First-principles data

r²SCAN run on Rh5CuAl4 (space group P4/mmm) finished: interband ε2 (3 eV) = 12, interband ε2 (5 eV) = 4.8
r²SCAN run on Zr2RhB6 (space group Pbam) finished: resistivity times mean free path along worst axis = 38.1 ×10⁻¹⁶ Ω m²
r²SCAN run on VFeCoRh (space group I-4m2) finished: elastic constant (C11) = 245 GPa, elastic constant (C12) = 183 GPa, elastic constant (C13) = 151 GPa, elastic constant (C33) = 215 GPa, elastic constant (C44) = 109 GPa, elastic constant (C66) = 156 GPa
r²SCAN run on Cs2Ca(SeO3)2 (space group R-3m) finished: energy above hull = 0.0 meV/atom, cohesive energy = 4.13 eV/atom, density = 4.38 g/cm³
r²SCAN run on Pt6B (space group Fddd) finished: states at the Fermi level per eV per atom of its element (Pt 5d) = 1.07, states at the Fermi level per eV per atom of its element (B 2p) = 0.081
HSE06 run on Li3Mo(PO4)2 (space group C2/m) finished: sizes of the largest moments within atomic spheres (Mo) = 1.79 μB
HSE06 run on Li7US6 (space group R3) finished: theoretical band gap = 2.98 eV
r²SCAN run on Ca2Pd4AgSb3 (space group P-4m2) finished: unscreened plasma energy of free electrons = 4.18 eV, least unscreened plasma energy over polarisations = 3.35 eV, lowest plasmon = 12.37 eV, plasmonic quality −ε1/ε2 at 633 nm = 0.56, sunlight absorbed by an opaque piece = 43 %, daylight through a 10 nm film = 47 %
r²SCAN run on HoRh4B4 (space group P42/nmc) finished: wavelength (dip in reflectance) = 500 nm, reflectance (dip in reflectance) = 48 %
r2SCAN+U run on Li5TiCl8 (space group Cmmm) finished: electron density of states mass = 14 m_e, effective density of conduction states at 300 K = 1.3e+21 per cm³, distance to the next conduction band of its spin = 0.00 eV, hole density of states mass = 19 m_e, effective density of valence states at 300 K = 2.1e+21 per cm³, distance to the next valence band of its spin = 1.57 eV
r2SCAN+U run on Pb2Mn(BO3)2 (space group C2/m) finished: energy of formation = -2.09 eV per atom
HSE06 run on BaZnAlF7 (space group P21/c) finished: theoretical band gap = 8.23 eV
r²SCAN run on MgRuRhSi (space group F-43m) finished: nearest neighbours (Mg–Rh) = 2.57 Å, nearest neighbours (Mg–Ru) = 2.57 Å, nearest neighbours (Ru–Si) = 2.57 Å
r2SCAN+rVV10 run on AgAtCl5 (space group P-1) finished: sizes of spin moments (with spin-orbit coupling, Ag) = 0.19 μB
HSE06 run on PHF2 (space group P212121) finished: theoretical least direct gap = 4.34 eV, theoretical band gap with spin-orbit coupling = 4.31 eV
r²SCAN run on CaSc3Ni8 (space group R3m) finished: resistivity times mean free path along worst axis = 16.8 ×10⁻¹⁶ Ω m²
r²SCAN run on BaMg2AgAu4 (space group R-3m) finished: field gradient Vzz (Ba) = -6.90 ×10²¹ V/m², field gradient's asymmetry (Ba) = 0.00, quadrupole coupling size (Ba) = 39.4 MHz, highest NQR line (Ba) = 19.7 MHz, field gradient Vzz (Mg) = 1.66 ×10²¹ V/m², field gradient's asymmetry (Mg) = 0.00
r²SCAN run on CaY2Al (space group Immm) finished: electrons per atom (filled shells, Y 4d) = 2.2, band centre from the Fermi level (filled shells, Y 4d) = -0.93 eV, electrons per atom (filled shells, Al 3p) = 2.6, band centre from the Fermi level (filled shells, Al 3p) = -1.49 eV
r²SCAN run on Ba2Mn3Sb2O2 (space group I4/mmm) finished: states at the Fermi level = 0.16 per eV per atom
r²SCAN run on Ti3Nb2B6 (space group Cmmm) (remark: metallic, and in good metals electrons carry most of the heat) finished: bulk over shear modulus = 1.16, longitudinal sound speed = 9.61 km/s, transverse sound speed = 6.08 km/s, mean sound speed = 6.69 km/s, Debye temperature = 915 K, minimum lattice thermal conductivity = 2.6 W/(m K)
r²SCAN run on HfNbAg2Ge4 (space group P4mm) finished: reflectance (450 nm) = 55 %, reflectance (550 nm) = 60 %, reflectance (633 nm) = 60 %, reflectance (650 nm) = 60 %
r²SCAN run on Sc2MgIn9 (space group P4/mmm) (remark: elastically unstable) finished: elastic constant (C11) = 78.6 GPa, elastic constant (C12) = 49.5 GPa, elastic constant (C13) = 44.5 GPa, elastic constant (C33) = 81.3 GPa, elastic constant (C44) = -2.3 GPa, elastic constant (C66) = 14.9 GPa
r²SCAN run on Ca6Cu16N (space group Im-3m) finished: nearest neighbours (Ca–N) = 2.39 Å, nearest neighbours (Cu–Cu) = 2.49 Å
HSE06 run on La2SiTe (space group P63/mmc) finished: theoretical band gap = 0.00 eV
r2SCAN+rVV10 run on C6H8N10O11 (space group P-1) finished: energy of formation = -0.17 eV per atom
r²SCAN run on Pu2AsO2 (space group P-3m1) finished: resistivity times mean free path along worst axis = 79.8 ×10⁻¹⁶ Ω m²
r2SCAN+rVV10 run on CNS2F5 (space group P-1) finished: nearest neighbours (C–N) = 1.22 Å, nearest neighbours (C–S) = 1.54 Å, nearest neighbours (S–F) = 1.58 Å
r²SCAN run on Sr2FeH6 (space group Fm-3m) finished: mean Bader basin volume (Sr) = 17.9 Å³, mean Bader basin volume (Fe) = 11.3 Å³, mean Bader basin volume (H) = 9.0 Å³
r²SCAN run on TiV4Al (space group Cmmm) finished: field gradient Vzz (Ti) = -4.60 ×10²¹ V/m², field gradient's asymmetry (Ti) = 0.40, quadrupole coupling size (Ti) = 27.5 MHz, highest NQR line (Ti) = 5.79 MHz, field gradient Vzz (Al) = -0.42 ×10²¹ V/m², field gradient's asymmetry (Al) = 0.11
r²SCAN run on NbFe4In (space group F-43m) finished: volume = 14.0 Å³ per atom
r2SCAN+U run on Rb2NiPt2O6 (space group C2/m) finished: Curie Weiss temperature = -1.5 K
r²SCAN run on LaRu2SiP (space group I4mm) finished: elastic constant (C11) = 298 GPa, elastic constant (C12) = 117 GPa, elastic constant (C13) = 73.2 GPa, elastic constant (C33) = 131 GPa, elastic constant (C44) = 91.1 GPa, elastic constant (C66) = 137 GPa